DFT results

r2SCAN meta-GGA predicts that Mo$_\text{i}$ diffusion in θ-Al$_2$O$_3$ (path: the lowest for long-range travel along one line, charge +2) (remark: a rival form or path lies close; the supercell may bias an open shell's anisotropy; not checked against measurements) has a migration barrier at a hydrostatic volume change of -1.5% of 0.902 eV, a migration barrier at a hydrostatic volume change of +1.5% of 0.796 eV, a migration barrier at +2% biaxial strain in the (001) plane of 0.139 eV, a migration barrier at -1% strain under uniaxial stress along [100] of 0.999 eV and a migration barrier at +1% strain under uniaxial stress along [100] of 0.712 eV.
r2SCAN meta-GGA predicts that migration of the Al$_\text{Sc}$–Vac$_\text{Sc}$ pair in C-type O$_3$Sc$_2$ (path: the lowest for long-range travel, charge -3) (remark: a rival form or path lies close; the pair may not be bound; not checked against measurements) has a migration barrier at a hydrostatic volume change of -1.5% of 2.095 eV, a migration barrier at a hydrostatic volume change of +1.5% of 2.085 eV, a migration barrier at -2% biaxial strain in the (001) plane in the most favourable orientation of 1.910 eV, a migration barrier at +2% biaxial strain in the (001) plane in the most favourable orientation of 1.884 eV, a migration barrier at -1% strain under uniaxial stress along [110] in the most favourable orientation of 2.036 eV and a migration barrier at +1% strain under uniaxial stress along [110] in the most favourable orientation of 2.038 eV.
r2SCAN meta-GGA gives Al migration by the interstitial mechanism in CaF2 (space group Fm-3m) (path: the lowest for long-range travel, charge +1) (remark: a rival form or path lies close; not checked against measurements) a migration barrier at a hydrostatic volume change of -1.5% of 1.257 eV, a migration barrier at a hydrostatic volume change of +1.5% of 1.203 eV, a migration barrier at -2% biaxial strain in the (001) plane in the most favourable orientation of 1.345 eV, a migration barrier at +2% biaxial strain in the (001) plane in the most favourable orientation of 1.167 eV, a migration barrier at -1% strain under uniaxial stress along [110] in the most favourable orientation of 1.169 eV and a migration barrier at +1% strain under uniaxial stress along [110] in the most favourable orientation of 1.143 eV.
DFT (PBEsol) gives Ag migration by the vacancy mechanism in rock-salt ZrN (space group Fm-3m) (path: the lowest for long-range travel, on Zr's site, paired with a vacancy of Zr) (remark: a rival form or path lies close; not checked against measurements) a migration barrier at a hydrostatic volume change of -1.5% of 3.578 eV, a migration barrier at a hydrostatic volume change of +1.5% of 3.233 eV, a migration barrier at +2% biaxial strain in the (001) plane in the most favourable orientation of 3.047 eV and a migration barrier at +1% strain under uniaxial stress along [100] in the most favourable orientation of 3.324 eV.